[HSE] wurtzite gallium mononitride, B(Ga)-Fe(Ga), charge -1, spin 2, about C1 symmetry, nucleus: Ga with 4 N at 1.91 to 1.97 Å, 3.19 Å from the atom with the most spin (remark: the isotropic part lacks core polarization): ⁶⁹Ga principal hyperfine coupling constant (smallest in magnitude) = 7.30 MHz, ⁶⁹Ga principal hyperfine coupling constant (second largest in magnitude) = 8.23 MHz, ⁶⁹Ga A-tensor eigenvalue of largest magnitude = 9.53 MHz
[HSE] cubic gallium monoarsenide, N(As)-Se(As), charge 0, spin 1/2, about Cs symmetry, nucleus: Ga with 1 N at 2.06 Å and 3 As at 2.50 to 2.52 Å, 3.36 Å from the atom with the most spin, mean of 2 alike (remark: this charge is never the stable one; the cell is far too small for this state; the isotropic part lacks core polarization): ⁶⁹Ga principal hyperfine coupling constant (smallest in magnitude) = 474 MHz, ⁶⁹Ga principal hyperfine coupling constant (second largest in magnitude) = 475 MHz, ⁶⁹Ga A-tensor eigenvalue of largest magnitude = 486 MHz
[HSE] monoclinic gallium sesquioxide, F(O)-Ti(Ga), charge +1, spin 1/2, on the O site with 3 Ga at a mean 1.91 Å and the Ga site with 6 O at a mean 2.00 Å, about C1 symmetry, nucleus: Ga with 6 O at 1.93 to 2.09 Å, 3.03 Å from the atom with the most spin (remark: the isotropic part lacks core polarization): ⁶⁹Ga principal hyperfine coupling constant (smallest in magnitude) = 129 MHz, ⁶⁹Ga principal hyperfine coupling constant (second largest in magnitude) = 130 MHz, ⁶⁹Ga A-tensor eigenvalue of largest magnitude = 134 MHz
[HSE] zincblende gallium monophosphide (No. 216), N(P)-V(Ga), charge -1, spin 1, about C3v symmetry, nucleus: Ga with 4 P at 2.36 to 2.39 Å, 2.36 Å from the atom with the most spin, mean of 6 alike (remark: the isotropic part lacks core polarization): ⁶⁹Ga principal hyperfine coupling constant (smallest in magnitude) = -1.66 MHz, ⁶⁹Ga principal hyperfine coupling constant (second largest in magnitude) = -10.6 MHz, ⁶⁹Ga A-tensor eigenvalue of largest magnitude = -12.0 MHz